Simulation summary

Crystal  Space group  Theory  Formation energy [eV per atom]
Ga₄InPAs₄  Cm  PBE  -0.3
TiGaSb  Fdd2  PBE  -0.3
lutetium aluminum oxide Lu₃AlO₆  R3̄  r²SCAN  -3.7
ZrSeTe  P3m1  vdW-DF-C09  -1.2